When the TMGa precursor adsorbed on a bare (111)-oriented Cu2O substrate (molecular adsorbate, areal density 0.81 nm⁻²) is calculated with rev-vdW-DF2//r²SCAN+rVV10 (remark: not checked against measurements; partly dissociated, with a bond stretched by over 18%; at best metastable, as a reacted form is lower in r2SCAN+rVV10), the adsorption energy (negative if bound) is -1.47 eV.
We ran DFT (PBEsol) on rock-salt MgO with 8 Ca for Mg in 16 formula units (one quasi-random cell, stress-free, space group P1) (remark: not checked against measurements) and found that its lowest zone-center optical phonon (32-atom cell, no LO-TO splitting) is 79 cm-1 and its highest zone-center optical phonon (32-atom cell, no LO-TO splitting) is 575 cm-1.
We ran DD-PBE0 on HSE06 geometries on Ge on N's site in beta-Si3N4 (space group P63/m) (charge +2, spin 1/2, on the N site with 3 Si at a mean 1.73 Å, about C1 symmetry, nucleus: Si with 3 N at 1.68 to 1.70 Å and 1 Ge at 2.35 Å, 2.35 Å from the atom with the most spin) (remark: this charge is never the stable one) and found that its net spin on the atom (in its Voronoi cell) is 0.153 electrons.
When B on N's site in Si2ON2 (space group Cmc21) (with the pure elements as reservoirs) is calculated with hybrid DFT (HSE06) (remark: not checked against measurements), the formation energy with Fermi level at valence band top (charge -2) is 13.69 eV.
When a surface Ga atom (bonded to 3 N, and to Cl of the adsorbate; 0.1 Å above the adsorbate-free surface's top heavy atom) beside reacted BCl3 (split into BCl2 (on N) and Cl (on Ga)) on clean (10-10)-oriented GaN surface (surface coverage 1.01 nm⁻²) is calculated with r²SCAN on r²SCAN+rVV10 geometries (remark: other products may be lower), the Bader charge of Ga (ground state) is 1.62 e and the Bader charge of Ga (with the core hole, counting its charge) is 1.93 e.
We ran LAK on r²SCAN geometries on an O atom (bonded to 1 In, 1 Ga and 1 Zn; 2.82 Å from the defect) at an O vacancy holding two H (charge 0; as two H on metals; the missing O was bonded to 2 Ga and 1 Zn; nearest metals Zn at 1.9 Å, Ga at 1.9 Å, Ga at 2.1 Å, Ga at 3.0 Å and Ga at 3.1 Å) in amorphous In-Ga-Zn oxide (In:Ga:Zn = 1:1:4) (remark: such values missed their lab check; a learned potential made the glass; includes a lasting rearrangement of the glass) and found that its quadrupole coupling C_Q of ¹⁷O is 5.00 MHz.
We ran DFT (r2SCAN) on a boron–vacancy defect pair (B_Al–V_N) in wurtzite AlN (defect charge of +3) and found that its Bader charge of Al (mean over 2 atoms 3.5 Å from the defect's centre) is 2.40 e, its Bader charge of Al (mean over 2 atoms 3.7 Å from the defect's centre) is 2.40 e and its Bader charge of N (one atom 5.3 Å from the defect's centre) is -2.43 e.
When the elementary step Co(CH3C(O)CHC(CH2)O)(ads) → Co(ads) + CH3C(O)CHC(CH2)O(ads) on the Co(0001) surface is calculated with rev-vdW-DF2, the Co-O distance in the transition state (breaking bond) is 2.65 Å, the magnitude of the transition state's imaginary frequency (rigid slab) is 39 cm-1, the net Bader charge on the adsorbate in the transition state is -1.25 e and the zero-point correction to the forward barrier is 0.02 eV.